{"formula": "Si2N2O", "sg": "Cmc21", "case": "(010) surface, 5.5 Å film", "xc": "MACE-MPA-0 (machine-learned potential)", "E_surf [J/m^2]": 1.93}
{"formula": "Al2InBP4(11-20) surface", "sg": "P3m1, no. 156", "case": "slab thickness = 5.6 Å", "xc": "PBEsol", "E_surf [J/m^2]": 0.62}
{"formula": "rock-salt ZrN", "sg": "Fm-3m", "case": "(001) surface, 6.8 Å film", "xc": "r2SCAN", "E_surf [J/m^2]": 1.56}
{"formula": "PbSiGe2(010) surface", "sg": "Pmn21, no. 31", "case": "slab thickness = 8.5 Å", "xc": "PET-OMAD-S (machine-learned potential)", "E_surf [J/m^2]": 0.59}
{"formula": "ordered AlAs0.25Sb0.75(010) surface", "sg": "Cm, no. 8", "case": "slab thickness = 6.4 Å", "xc": "LDA", "remark": "doubtful: it includes the strain energy of another functional's geometry", "E_surf [J/m^2]": 0.77}
{"formula": "YLaO3(11-20) surface", "sg": "P3m1, no. 156", "case": "slab thickness = 3.8 Å", "xc": "PBEsol", "E_surf [J/m^2]": 1.03}
{"formula": "BiAsO4(001) surface", "sg": "I41/a, no. 88", "case": "slab thickness = 11.6 Å", "xc": "PBEsol", "E_surf [J/m^2]": 0.55}
{"formula": "wurtzite InN", "sg": "P63mc", "case": "(11-20) surface, 5.4 Å film", "xc": "PBE", "E_surf [J/m^2]": 1.31}
{"formula": "α-quartz SiO2(0001) surface", "case": "slab thickness = 5.5 Å", "xc": "r2SCAN", "E_surf [J/m^2]": 2.58, "observed": "SiO2 (quartz, P3121): mean surface energy 0.78 J/m² (powder)"}
{"formula": "tetrataenite (NiFe)", "case": "(110) surface, slab thickness = 5.2 Å", "xc": "PET-OMat-S (machine-learned potential)", "E_surf [J/m^2]": 2.49}
{"formula": "monoclinic CoGe(100) surface", "case": "slab thickness = 17.0 Å", "xc": "PET-OMat-S (machine-learned potential)", "E_surf [J/m^2]": 1.66}
{"formula": "Be2YN2Br", "sg": "P-6m2", "case": "(11-20) surface, 7.8 Å film", "xc": "r2SCAN", "remark": "doubtful: it includes the strain energy of another functional's geometry", "E_surf [J/m^2]": -0.03}